Calculated properties

Calculations on Sb replacing C in 4H-silicon carbide (4H, on C(h), q = 0, 2S = 1) with PBEsol (partly with r2SCAN force constants) + T-matrix (remark: not checked against measurements; leaves out scattering by the defect's spin or reorientation; from a small supercell, whose images affect the defect strongly; sensitive to a small gap between the defect's levels) yield a resonant phonon-scattering frequency of 2.2 THz.
With HSE06 (partly with r2SCAN force constants) + T-matrix, we obtain for a substitutional O impurity in carbon (Fd$\bar{3}$m) (in the q = -2 charge state) (remark: not checked against measurements; from a small supercell, whose images affect the defect strongly) a resonant phonon-scattering frequency of 8.2 THz.